Calculated properties

rocksalt PbSe in Fm-3m, (001) surface plane, 9.4 Å thick / r²SCAN / ionization energy 4.6 eV
fcc Hf / LDA (VWN) / electronic DOS in a window of about ±0.4 eV centered on the Fermi energy 1.416 states/eV per atom
TaMo3N4 in P-3m1, (10-10) surface plane, 9.9 Å thick / WC / workfunction 4.5 eV
GaBAl10N12 in P1 / PET-MAD-S 1.6+D3(BJ) (machine-learned potential) / formation energy per atom -1.5 eV atom⁻¹